Calculated properties

Within DFT-r2SCAN, Al_Pb in orthorhombic ZrPbO3 (4h Wyckoff site, 8 O neighbours, mean distance 2.73 Å) is found to have a net atomic charge of Al from Bader analysis, defect charge state +1 of 2.56 e. Within HSE06 (relaxed in HSE06), N on O's site in amorphous InGaZnO4 (at an O site originally bonded to Ga at 1.83 Å, In at 2.11 Å, In at 2.18 Å, In at 2.27 Å) (remark: a learned potential made the glass; not checked against measurements, and a related check on crystals missed; one site in one model) is found to have an effective two-electron correlation energy (U_eff) of -0.64 eV.